At the hybrid DFT (HSE06) level, tetragonal Hf5TaAg2 in P-4m2 (ε_[001] = -2.4%, uniaxial) shows a density of states within about 0.2 eV of the Fermi level of 0.715 states/eV per atom, an energy relative to the unstrained cell of 8.498 meV/atom and a uniaxial stress, positive in tension of -5.767 GPa.
According to DFT-PBEsol, SrPdF5 in Immm (on the lattice of CaPdF5) has a density of states within about 0.2 eV of the Fermi level of 0.103 states/eV per atom.
At the DFT-PBEsol level, orthorhombic Co2Pd3Ni3 in Pmmm shows a density of 10.50 g/cm³, a mean distance to the nearest neighbour of 2.531 Å, a lattice constant a of 3.602 Å, a lattice constant b of 3.677 Å, a lattice constant c of 7.323 Å and a mean distance from the Co site to its 12 nearest neighbours of 2.579 Å.
According to HSE06+D3(BJ), bismuthinite (Bi2S3) ((100)-plane biaxial strain: +1.5%) has a calculated band gap of 2.05 eV. When unstrained Bi2S3 (Pnma) is measured, the band gap is 1.3 eV (direct).
According to DFT (r2SCAN), rhombohedral Na3InCl6 in R3 (at 1 GPa) has a volume of 24.0 Å³/atom.
According to DFT-PBEsol, tetragonal TiAu2 in I4/mmm ((110)-plane biaxial strain: +1.5%) has a strain normal to the (110) plane of -0.903 %.
According to PET-MAD-S 1.6 (machine-learned potential), orthorhombic HfCuGa2 in Cmcm has a shear modulus (Hill average) of 50.41 GPa, a Young's modulus (Hill average) of 132.9 GPa, a Poisson's ratio (Hill average) of 0.318, a longitudinal speed of sound in a polycrystal of 4.329 km/s, a transverse speed of sound in a polycrystal of 2.235 km/s and an elastic Debye temperature of 297.6 K.
According to DFT (r2SCAN), rhombohedral KNdO2 in R-3m has a volume of 17.5 Å³/atom.